Computed values

formula; space group; functional; result
Zr2Tc2C3; C2/m, no. 12; PBE0; "density 7.85 g/cm³; energy above competing phases 4 meV/atom"
Co7RhAs16O48; C2/m, no. 12; r2SCAN+U; "density 5.74 g/cm³; energy above competing phases 9 meV/atom"
Pr2Os3; Immm, no. 71; r2SCAN+rVV10; "density 12.98 g/cm³; energy above competing phases 5 meV/atom; states at Fermi level 0.61 per eV per atom"
Cr2RhO6; P4_2/mnm, no. 136; r²SCAN; "density 5.74 g/cm³; energy above competing phases 0 meV/atom; cohesive energy 5.05 eV/atom; states at Fermi level 0.14 per eV per atom"